Computed values

With r2SCAN+U, we obtain for MgMo$_2$O$_2$(PO$_4$)$_2$ (P$\bar{1}$) a spacing between the uppermost valence band and the next one of like spin of 0.19 eV. Calculations on BaMg$_2$Zn$_4$Al (R$\bar{3}$m) with r2SCAN yield an EFG tensor eigenvalue V$_{zz}$ for Ba of -5.23 ×10²¹ V/m², a η of the EFG at Ba of 0.00, an unsigned quadrupole coupling constant (QCC) of Ba of 29.8 MHz, a highest ν$_{NQR}$(Ba) of 14.9 MHz, an EFG tensor eigenvalue V$_{zz}$ for Mg of 0.99 ×10²¹ V/m² and a η of the EFG at Mg of 0.00.